Compound & Method & Remark & Result \\
\hline
P63/mmc Ho(10-10) on F-43m BeTe(110) & r2SCAN+rVV10 & this method failed a lab check: work of separation & work of separation 1.41 J m-2 \\
Pnma Sb2Se3(100) on P63mc PbI2(0001) [4H polytype] & r2SCAN+rVV10 & - & work of separation 0.171 J m-2; shortest nearest-neighbor distance across the interface 3.81 angstrom; interface dipole (ID) 0.0578 eV \\
film of Li(110) (Im-3m) on Ti3O(0001) (P-31c), coincidence cell 2 & r2SCAN+rVV10 & - & work of separation 2.10 J m-2; shortest nearest-neighbor distance across the interface 1.94 angstrom; contact potential difference Φ(Li) − Φ(Ti3O) -1.28 eV \\
film of In(001) (I4/mmm) on Mn2Au(001) (I4/mmm) & r2SCAN+rVV10 & - & work of separation 2.36 J m-2; shortest nearest-neighbor distance across the interface 2.93 angstrom; contact potential difference Φ(In) − Φ(Mn2Au) -0.655 eV \\
Fm-3m NdS(100) on F-43m YPtSb(100) & r2SCAN+rVV10 & this method failed a lab check: work of separation & work of separation 1.11 J m-2 \\
film of Cu(100) (Fm-3m) on CoGe(100) (C2/m), coincidence cell 2 & r2SCAN+rVV10 & - & work of separation 3.01 J m-2; shortest nearest-neighbor distance across the interface 2.40 angstrom; contact potential difference Φ(Cu) − Φ(CoGe) -0.109 eV \\
film of BaAgSb(0001) (P63/mmc) on InSe(0001) (P-6m2) & r2SCAN+rVV10 & - & work of separation 0.567 J m-2; shortest nearest-neighbor distance across the interface 3.17 angstrom; interface dipole (ID) -2.94 eV \\
film of Nb4O5(100) (P42/nmc) on ZnSe(110) (F-43m) & r2SCAN+rVV10 & this method failed a lab check: work of separation & work of separation 1.71 J m-2 \\
film of NbGa3(001) (I4/mmm) on Mg(0001) (P63/mmc) & r2SCAN+rVV10 & - & work of separation 2.04 J m-2; shortest nearest-neighbor distance across the interface 2.72 angstrom; contact potential difference Φ(NbGa3) − Φ(Mg) 0.569 eV \\
film of Na(110) (Im-3m) on RuAl(110) (Pm-3m) & r2SCAN+rVV10 & - & work of separation 1.45 J m-2; shortest nearest-neighbor distance across the interface 2.86 angstrom; contact potential difference Φ(Na) − Φ(RuAl) -1.87 eV \\
Pnma Ca2Sn(100) on Pnma Sr2Si(100) & r2SCAN+rVV10 & - & work of separation 1.49 J m-2; shortest nearest-neighbor distance across the interface 3.13 angstrom; interface dipole (ID) 0.745 eV \\
film of TaSi2(10-10) (P6422) on GdSb(100) (Fm-3m) & r2SCAN+rVV10 & - & work of separation 1.74 J m-2; shortest nearest-neighbor distance across the interface 2.75 angstrom; contact potential difference Φ(TaSi2) − Φ(GdSb) -0.349 eV \\
film of Ni3Sn4(001) (C2/m) on NdGa2(10-12) (P6/mmm) & r2SCAN+rVV10 & - & work of separation 2.01 J m-2; shortest nearest-neighbor distance across the interface 2.49 angstrom; contact potential difference Φ(Ni3Sn4) − Φ(NdGa2) 1.64 eV \\
film of YSF(10-10) (P63/mmc) on SrTiO3(110) (Pm-3m) & r2SCAN+rVV10 & - & work of separation 1.02 J m-2; shortest nearest-neighbor distance across the interface 1.91 angstrom; interface dipole (ID) 1.79 eV \\
film of MoS2(0001) (P63/mmc) on MgSiN2(010) (Pna21) & r2SCAN+rVV10 & - & work of separation 0.377 J m-2; shortest nearest-neighbor distance across the interface 2.86 angstrom; interface dipole (ID) -0.0173 eV \\
film of ZnO(11-20) (P63mc) on SrMoO4(001) (I41/a) & r2SCAN+rVV10 & - & work of separation 1.31 J m-2; shortest nearest-neighbor distance across the interface 2.02 angstrom; interface dipole (ID) 0.357 eV \\
film of ZrW2(100) (Fd-3m) on CaHBr(001) (P4/nmm) & r2SCAN+rVV10 & this method failed a lab check: work of separation & work of separation 0.666 J m-2 \\
film of Ho(10-11) (P63/mmc) on MgCu2(110) (Fd-3m), coincidence cell 4 & r2SCAN+rVV10 & - & work of separation 3.01 J m-2; shortest nearest-neighbor distance across the interface 2.56 angstrom; contact potential difference Φ(Ho) − Φ(MgCu2) -0.803 eV \\
P4/nmm ThOSe(001) on P-3m1 La2O2S(0001), fit 2 & r2SCAN+rVV10 & - & work of separation 0.375 J m-2; shortest nearest-neighbor distance across the interface 3.10 angstrom; interface dipole (ID) 0.320 eV \\
film of CoAl2O4(110) (Fd-3m) on BaSnO3(110) (Pm-3m), coincidence cell 2 & r2SCAN+rVV10 & - & work of separation 3.03 J m-2; shortest nearest-neighbor distance across the interface 1.84 angstrom; interface dipole (ID) 0.919 eV \\
film of Pt(111) (Fm-3m) on MgTiO3(0001) (R-3) & r2SCAN+rVV10 & this method failed a lab check: work of separation & work of separation 1.23 J m-2 \\
film of ZnGa2O4(110) (Fd-3m) on ScNiSb(110) (F-43m) & r2SCAN+rVV10 & - & work of separation 2.02 J m-2; shortest nearest-neighbor distance across the interface 1.92 angstrom; interface dipole (ID) 0.912 eV \\
film of V6C5(0001) (P3112) on Ti(0001) (P63/mmc) & r2SCAN+rVV10 & - & work of separation 6.40 J m-2; shortest nearest-neighbor distance across the interface 2.08 angstrom; contact potential difference Φ(V6C5) − Φ(Ti) 0.802 eV \\
interface between Rh(001) and In2O3(0001) (corundum structure) & r2SCAN+rVV10 & this method failed a lab check: a work of adhesion's change between two substrates & work of separation 1.59 J m-2; Wad (capped at 2γ_metal) 1.59 J m-2; contact angle (CA) 119 degrees \\